First-principles data

Task: estimate the DFT (PBE) result for a 2D form of ZrSeTe (+1.5% in-plane biaxial strain).
Answer: density of states N(E) averaged over approximately EF ± 0.2 eV 0.152 states/eV per atom, strain energy 3.221 meV atom⁻¹ and mean in-plane stress (σxx + σyy)/2 (negative in compression) 0.896 N/m